With HSE06, we obtain for CaCoH3 (Pm-3m) a calculated band gap of 3.7 eV. Calculations on Y2MnGaC (P4/mmm) with r²SCAN yield a states at the Fermi level per eV per atom of its element (Y 4d) of 0.47, a states at the Fermi level per eV per atom of its element (Mn 3d) of 0.34, a states at the Fermi level per eV per atom of its element (Ga 4s) of 0.022, a states at the Fermi level per eV per atom of its element (Ga 4p) of 0.39 and a states at the Fermi level per eV per atom of its element (C 2p) of 0.11. With r²SCAN, we obtain for ThAl₄C₄ (I4/m, no. 87) an electron mass (in the ab plane) of 0.63 m_e and an electron mass (along c) of 0.37 m_e. With r2SCAN+rVV10, we obtain for Na3GdI6 (C2) a mean spins with what they induce (Gd) of 7 μB. Calculations on CrCo₅ (Cm, no. 8) with r²SCAN yield a calculated band gap of 0.0 eV. With r²SCAN, we obtain for NaScP₂O₇ (P2₁/c, no. 14) a r2SCAN gap without the coupling of 5.63 eV. With r²SCAN, we obtain for Y2Zn5Ga3 (Ibam) a nearest neighbours (Zn–Ga) of 2.39 Å, a nearest neighbours (Zn–Zn) of 2.50 Å and a nearest neighbours (Y–Ga) of 3.12 Å. With r²SCAN, we obtain for the 99Ru Mössbauer spectrum of Nb2Ru5Ir (Pbam) a mean isomer shift against Ru metal of 0.02 mm/s.